Crystal; Case; Theory; Remark; Result
a-SiO2 with a surface OH coverage of 4.1 per nm²; "reaction Ru(chd)(CO)3 → Ru(chd)(CO)2* + CO (Ru(chd)(CO)3 = tricarbonyl(1,3-cyclohexadiene)ruthenium) at a full inhibitor layer of acetic acid (bound by AcOH + OH* → C2H3O2* + H2O; 3.4 per nm²), supercell area 1.45 nm², p_gas = 10 Pa"; transition-state theory on rev-vdW-DF2//r2SCAN+rVV10; "not checked against measurements; one patch of a glass that a learned potential made; the slab has a lower form; with estimated vibrations"; "log₁₀ of the net reaction rate per surface site (s⁻¹) at 150 °C, side reactions ignored -13.8; log₁₀ of the net reaction rate per surface site (s⁻¹) at 250 °C, side reactions ignored -11.2; log₁₀ of the net reaction rate per surface site (s⁻¹) at 350 °C, side reactions ignored -9.4"
the reaction CH3C(CH2)C(C)CH2* + O* → CH2C(C)C(CH2)CH2* + OH* on Ru(10-15); -; r2SCAN+rVV10//rev-vdW-DF2; not checked against measurements; ΔEr (each adsorbed species calculated separately) 0.28 eV
gas-phase reaction CoCp(CO)2 + C6H5OH → Co(OC6H5)(CO)2 + CpH; "second reactant: a molecular model of a phenolic hydroxyl; surface modeled: an oxidised carbon mask, or a resist"; r2SCAN-D4//ωB97X-D3(BJ); "not checked against measurements; a ground state's spin is unsure"; ΔrH(298 K) 159.7 kJ/mol
Ag at the Σ27 (115)[1-10] symmetric tilt grain boundary in fcc Cu; taking the place of copper atoms, 1.0 solute atoms per square nanometre; PBEsol + Landauer transport; "the same calculation in r2SCAN missed its lab check on pure metals' clean boundaries; may depend on the cell's size; may not be converged; the boundary changed form in its last relaxation"; "solute-induced increase in specific grain boundary resistance 0.005 fΩ m²; areal resistance 0.127 fΩ m²; average electron reflection coefficient 12.5 %; area-normalised Landauer conductance, G/A 0.9908 ×10¹⁵ S/m²"
otherwise H-covered Si(001)-2×1 with unrebonded SB steps; reaction BCl3(g) → BCl2* + Cl* (dissociative adsorption) at two neighbouring atoms of a step's edge (bare Si and bare Si), 4.73 nm² cell; RPBE//r2SCAN+rVV10; not checked against measurements; "E_ads of the unreacted molecule (negative = bound) 0.34 eV; reaction energy relative to the separated reactants -1.33 eV"
the gas-phase reaction AlH2(OtBu) → AlH + tBuOH; -; ωB97M(2)//PBE0-D3(BJ); not checked against measurements; one-step enthalpic barrier at 298 K 296.4 kJ/mol
free-standing InSe monolayer with C at the Se site; -; r2SCAN+rVV10; such values missed their lab check; "transition level ε(+/0) measured from the VBM 0.01 eV; donor ionization energy (+/0) 2.06 eV; ε(+1/0) − E_vac -6.26 eV; acceptor ionization energy (0/−) 1.36 eV; transition level ε(0/−) measured down from the CBM 0.71 eV; ε(0/-1) − E_vac -4.91 eV"
the gas-phase dissociative electron attachment e⁻ + AlCl2(NiPr2) → AlCl(NiPr2) + Cl⁻; -; ωB97M-V//ωB97X-D3(BJ); not checked against measurements; thermochemical reaction threshold ΔE(0 K) 1.62 eV
a-Al2O3 with a surface OH coverage of 7.2 per nm²; "reaction Mo(CO)6 → Mo(CO)5* + CO at a full inhibitor layer of benzotriazole (bound by benzotriazole + OH* → C6H4N3* + H2O; 3.6 per nm²), cell footprint 1.11 nm²"; r2SCAN+rVV10; "not checked against measurements; from a constrained structure, not a true saddle; one patch of a glass that a learned potential made; the slab has a lower form"; "transition-state level, with the zero of energy at the separated reactants 5.12 eV; activation energy Ea referenced to the adsorbed state 5.72 eV"
electron ionization of gaseous BCl(NH3) with neutral loss of BCl to leave NH3⁺ and 2 free electrons; -; CCSD(T)//ωB97X-D3(BJ); not checked against measurements; thermochemical reaction threshold ΔE(0 K) 10.29 eV
a free-standing (001) film of 6 cation layers cut from tetragonal (P42/nmc) HfO2; indexed on a 3.6 × 3.6 × 5.2 Å cell, 2×1 cell, bare; r2SCAN on r2SCAN+rVV10 geometries; not checked against measurements; E_rel of the parent crystal (reference: bulk monoclinic P21/c) 147.5 meV per cation
gaseous As(tBu)⁻; doublet, anion of: (tert-butyl)arsenic; ωB97X-D3(BJ); -; zero-point vibrational energy (ZPVE) 3.261 eV
dissociation of adsorbed Mo(N(CH3)2) into Mo* and N(CH3)2* on Mo(110); -; RPBE//rev-vdW-DF2; this method puts whole depositions too far uphill; ΔEr (each adsorbed species calculated separately) -0.07 eV
third intermediate in the aqueous cleavage of the Si-N bond of Si(OH)3-NHSiF3 (a cluster model of silicon nitride) by HF with H3O⁺; "3 further explicit waters, etchant at 1 mol/L, its parts already together, associative path; at this point: adduct"; ωB97M-V/SMD//B3LYP-D4; -; "Wiberg bond order between the central Si and the leaving N 0.36; intrinsic atomic orbital (IAO) charge on the Si center 1.93 e; IAO-derived partial atomic charge on the N being displaced -0.98 e; Wiberg bond index (WBI) for the new Si-F bond 0.60"
Sn interstitial in a-Si3N4; mean of per-cell minimum-energy sites; HSE06 on r2SCAN geometries; "not checked against measurements; a learned potential made the glass; the guest binds to a flaw of the glass in some cells; charge or spin leaves the guest in some cells; an electronic state is unsure; this method may prefer other sites; a charge between them is left out, as it didn't stay on the guest"; transition level ε(4+/2+) measured from the VBM 0.12 eV
aqueous reaction with reactants HF and GeH2(OH)(GeH3) and products H2O and GeH2F(GeH3); non-ionized species at 1 mol·L⁻¹ in pure water, solvent not modeled explicitly; r2SCAN-D4/SMD//B3LYP-D4; "checked against only a few measurements; the continuum hydrates HF too weakly"; free-energy change ΔG from reactants to products at 25 °C -33.8 kJ/mol
NH2⁻ formation from ZrCl(NH2)3 by gas-phase DEA with loss of neutral ZrCl(NH2)2; -; PBE0-D3(BJ)//ωB97X-D3(BJ); not checked against measurements; thermochemical reaction threshold ΔE(0 K) 3.59 eV
a-InGaZnO (In:Ga:Zn = 1:3:6); "Ga atom (neighbours O at 1.84, 1.90 and 1.91 Å; H at 1.56 Å; nearest metal Zn at 2.91 Å; 1.56 Å from the defect) at an O vacancy holding one H (charge +1; as H on metal; the missing O was bonded to 1 In, 1 Ga and 1 Zn; nearest metals Ga at 2.0 Å, Zn at 2.3 Å, In at 2.7 Å, Zn at 3.3 Å and Zn at 3.5 Å)"; r2SCAN ΔSCF; "not checked against measurements; a learned potential made the glass; includes a lasting rearrangement of the glass; without the cell's charged background, about 0.2 eV higher per unit of positive charge"; core-electron binding energy shift ΔCEBE of Ga 2p from the Ga mean in the defect-free film 0.21 eV
elementary step SiI3OH* + * → SiI2OH* + I* on tetragonal WSi2(112) with Si termination; -; optB88-vdW//rev-vdW-DF2; the same calculation in rev-vdW-DF2 missed its lab check; "reaction barrier measured from the adsorbed reactant 0.19 eV; transition-state level on the energy profile, with the gas-phase reactant as zero -0.72 eV"
gaseous Ti(NEt2)⁺; triplet, rearranged, cation of: (diethylamido)titanium; ωB97X-D3(BJ); -; zero-point vibrational energy (ZPVE) 3.777 eV
a single Al adatom on Al(111) under 1.5% of biaxial tension; -; DFT (PBEsol); not checked against measurements; Ed (hopping, easiest direction) 0.039 eV
3C-SiC; point defect Sr(Si), q = +2, 2 unpaired spins, without phonon-carrier scattering; HSE06 (partly with r2SCAN force constants) + T-matrix and Boltzmann transport; "the same calculation in r2SCAN missed its lab check on dopants that give free carriers; the defect's scattering is probably a little low; leaves out scattering by the defect's spin or reorientation; may not be converged in the phonon mesh; from a small supercell, whose images affect the defect strongly"; "phonon thermal conductivity at 300 K and a defect density of 1 × 10¹⁷ cm⁻³ 537 W m-1 K-1; 300 K lattice thermal conductivity at a defect density of 1E18 cm-3 511 W m-1 K-1; κph (T = 300 K, n_def = 1 × 10¹⁹ cm⁻³) 397 W m-1 K-1; lattice thermal conductivity (LTC) with 1 × 10^20 defects/cm^3 at T = 300 K 177 W m-1 K-1"
amorphous silicon nitride with excess silicon and 13 at.% incorporated H (SiN:H, simulated as Si52N56H16); reaction Si-N + NH3 → Si-NH2 + H-N of one molecule with one Si-N bond, at one 1.83 Å bond picked for a low product, with the attacked Si bonded to 3 N and 1 Si, and the leaving N to 3 Si at angles of 114° and 125° to the bond; PBE0-D3(BJ) on r2SCAN+rVV10 geometries; "not checked against measurements; the glass is a bond-switching model"; initial-state energy (molecule next to the bond) referenced to the free gas and the bare glass -0.72 eV
non-crystalline InGaZnO4 formed by cooling at 270 kelvin per picosecond; "O atom (bonded to 1 In and 2 Zn; 2.75 Å from the defect) at interstitial H (charge -1; as H on metal; nearest metals Zn at 1.6 Å, Zn at 2.0 Å, In at 2.7 Å, Ga at 2.8 Å and Zn at 3.1 Å)"; r2SCAN meta-GGA; "not checked against measurements; a learned potential made the glass; usually not the lowest form at this charge; includes a lasting rearrangement of the glass; without the cell's charged background, about 0.2 eV higher per unit of positive charge; with the core hole its sign may differ"; "initial-state O 1s binding energy relative to the average for oxygen in the defect-free film -0.65 eV; O 1s binding energy shift in the initial-state approximation, relative to the same atom without the defect -0.12 eV"